Simulation summary

## Zn₂SnO₄ (Pbam)
DFT-PBEsol results
calculated band gap: 1.3 eV

## Ba₃FeGe₅O₁₄ (P1)
PBE+U results
lattice constant a: 5.415 Å
lattice constant b: 8.589 Å
lattice constant c: 8.608 Å